Computed values

According to LDA, a bilayer of boron phosphide on MoSSe (Se-Mo-S from the bottom) in AbA Ac stacking (sites lettered from the bottom, anions in capitals, strained to a common lattice) (remark: not checked against measurements) has a relative energy with respect to AbA Ba stacking of 25.25 meV per unit cell, an interlayer distance between facing atomic planes of 3.587 Å and an electrostatic potential jump from the vacuum below to the vacuum above of -549.4 mV.